Simulation summary

With r²SCAN, we obtain for C4Si4Zn (space group P-3m1, No. 164) a net magnetic moment μ of 0.00 μ_B/atom. Calculations on C5Nb4V (space group I4/m, No. 87) with r²SCAN yield a cell volume per atom of 10.9 Å^3/atom. Calculations on B2CsO6P(010) (space group Pna2_1, No. 33) with r²SCAN yield an ionization potential (IP) of 6.06 eV. Calculations on HgTe6 (space group C2/c) with HSE06 yield a calculated energy gap of 0.65 eV. Calculations on majindeite (Mg2Mo3O8) with PBE0 yield an enthalpy of formation of -2.27 eV/atom. With r²SCAN, we obtain for CdHg2 (space group Pnnm, No. 58) a net magnetic moment μ of 0.00 μ_B/atom. Calculations on HfMo2O8 (space group C2/m, No. 12) with vdW-DF3-opt2 yield a crystal density of 5.11 g/cm^3 and an energy relative to the most stable decomposition products of 17 meV/atom. Calculations on Re2TaTi(01-15) (space group R-3m, No. 166) with PBEsol yield a work function φ of 4.48 eV. Calculations on NiRu2Te6 (space group P-3, No. 147) with r²SCAN yield a shear modulus of elasticity of 67 GPa and a tensile modulus of 161 GPa. With r2SCAN+rVV10, we obtain for P4Sn2TeZn3 (space group Cmc2_1, No. 36) a net magnetic moment μ of 0.00 μ_B/atom. With harmonic phonons in HSE06 (as a correction to r2SCAN's, with PBEsol+U's Born charges), we obtain for MgO6Pt3 (space group R3, No. 146) a HSE06 rms displacement of Mg along one axis at 298 K of 0.08 Å and a Mg phonon band center from HSE06 of 283 cm^-1. Calculations on Ag2CdSiTe4 (space group I-4, No. 82) with r2SCAN+rVV10 yield a κ_L along a at 300 K (BTE, r2SCAN) of 0.77 W/(m·K), a lattice thermal cond. κ_latt ∥ b (T = 300 K, r2SCAN, Boltzmann eq.) of 0.77 W/(m·K), a κ_L along c at 300 K (r2SCAN-BTE) of 0.70 W/(m·K), a r2SCAN BTE mean free path Λ_50 at 50% thermal conductivity accumulation at 300 K of 30.8 nm, a r2SCAN-BTE orientationally averaged lattice thermal conductivity at 300 K in the isotopically pure limit of 0.75 W/(m·K) and a r2SCAN BTE 4ph share of heat-carrying phonon scattering at T = 300 K of 30.3 %. Calculations on Sc4As2Se3 (space group Immm) with r²SCAN yield an enthalpy of formation of -1.77 eV/atom. Calculations on NNa2O5W2(201) (space group P4/mmm, No. 123) with r²SCAN yield a surface energy γ of 1.24 J m-2. Calculations on Ba4ZrSb4 (space group P-1) with HSE06 yield a calculated energy gap of 1.24 eV. With r²SCAN, we obtain for MgN3Zr2 (space group Pnma, No. 62) a net magnetic moment μ of 0.00 μ_B/atom.